Simulation summary

zinc-blende SiGe (F-43m), Y at the Si position, ordered alloy, charge state -1 | r²SCAN (remark: such values missed their lab check; one k-point can split like atoms by about 0.3 eV; the frozen core may make Si's shifts 10 to 20% too large) | initial-state E<sub>B</sub>(defective) − E<sub>B</sub>(pristine) for Si 2p, averaged over 3 atoms 2.5 Å from the defect center -0.22 eV | mean Si 2p BE shift vs. defect-free bulk in the initial-state approximation (2 atoms 4.6 Å from the defect centre, lower-valued of 2 groups at this distance) -0.30 eV | initial-state Si 2p core-level binding energy shift relative to the pristine crystal, averaged over 3 atoms at 4.6 Å from the defect center (higher value of 2 inequivalent site types at that distance) -0.13 eV | initial-state E<sub>B</sub>(defective) − E<sub>B</sub>(pristine) for Si 2p, averaged over 2 atoms 6.2 Å from the defect center -0.30 eV